{"compound": "hydrogen-passivated germanium (001) 2×1 surface at −1.5% strain parallel to the surface", "system": "reaction H* + H* → H2(g) (recombinative desorption) with one atom from each of two neighbouring top atoms that aren't dimerised (GeH-H and GeH-H), 2.48 nm² cell", "method": "HSE06-D3(BJ)//r2SCAN+rVV10", "remark": "not checked against measurements", "E_rxn to fully separated products [eV]": 0.00, "reaction energy, final state = products on the surface before desorption [eV]": -0.02, "desorption energy of the gaseous product [eV]": 0.02}
{"compound": "reaction Ni(tmeda)Cl2* + H* → Ni(tmeda)Cl* + HCl* on Ni/Si-terminated NiSi(111)", "system": "tmeda: tetramethylethylenediamine", "method": "optB88-vdW//rev-vdW-DF2", "remark": "this method puts whole depositions too far uphill", "reaction energy at infinite separation of the adsorbed species [eV]": -0.02}
{"compound": "elementary step CH3CH2CH2* → CH3CHCH2* + H* on the N-terminated (10-11) surface of ε-phase TaN", "method": "r2SCAN+rVV10//rev-vdW-DF2", "remark": "not checked against measurements", "reaction energy at infinite separation of the adsorbed species [eV]": -0.94}
{"compound": "Si0.5Ge0.5(100)-(2×1), with one F on each dimer atom", "system": "etch step (*Ge)(*Si)SiF2 + F(g) → (*Si)SiF3 + *Ge• (F• breaking the Si-Ge back bond, from the Si side; once the site has reacted with 1 F2), at a site where one Si atom starts bonded to F at 1.59, F at 1.59, Si at 2.34, Ge at 2.38 Å, 1.22 nm² cell", "method": "RPBE//r2SCAN+rVV10", "remark": "not checked against measurements; its electronic state is in doubt; one random arrangement of the alloy", "reaction energy from the separated reactants to the product [eV]": -3.74}